Calculations on tungsten at the carbon position (WC) in 4H-silicon carbide (substitutional site 2b, coordination number 4 with Si ligands, mean bond length at the site 1.88 Å) with DD-RSH-CAM yield a distance from the W atom to its nearest neighbour, C (charge +3) of 2.16 Å, a displacement of the W atom from the lattice site (charge +3) of 1.60 Å, a distance from the W atom to its nearest neighbour, C (charge +2) of 2.21 Å, a displacement of the W atom from the lattice site (charge +2) of 1.54 Å, a distance from the W atom to its nearest neighbour, Si (charge +1) of 2.23 Å and a displacement of the W atom from the lattice site (charge +1) of 1.12 Å.